DFT results

compound & space group & system & functional & result \\
\hline
In6Al4P7NAs2 & Pm & - & PBEsol & calculated bandgap energy 0.00 eV \\
intermetallic AgCu$_6$(110) surface & Immm, #71 & 6.3 Å film & r²SCAN+SOC & vacuum work function 4.74 eV \\
Ga2 In1 P2 Sb1 & Cm, #8 & - & PBEsol & lowest Γ-point phonon frequency excluding acoustic modes (imaginary reported as negative) 59.15 cm⁻¹ \\
Ge1 Hg1 K2 Se4(100) surface & I$\bar{4}$2m, #121 & 4.0 Å film & vdW-DF3-opt1 & ionization energy 5.39 eV \\
intermetallic Pd$_4$Ag$_2$Hg & Immm, #71 & - & r²SCAN & volume per atom 16.3 Å^3/atom \\
tantalum germanide Ta$_3$Ge$_2$ & P4/mbm, #127 & - & r²SCAN & D(E) averaged from about 0.2 eV below to about 0.2 eV above E$_F$ 0.500 states/eV per atom \\
MgCd6ZnSe8 & P-42m & neutral Cd vacancy (site 1 of 3), 32-atom cell & LDA & calculated largest spacing between adjacent energy levels near the Fermi level 0.854 eV; calculated energy gap between occupied and unoccupied states 0.000 eV \\
sodium silver gallium sulfide NaAgGa$_2$S$_4$ & I$\bar{4}$, #82 & V$_\text{Ga}^{0}$ (site 1 of 2), 32-atom cell & r²SCAN & total magnetization of the cell 2.992 μ_B; largest on-site spin moment 0.318 μ_B \\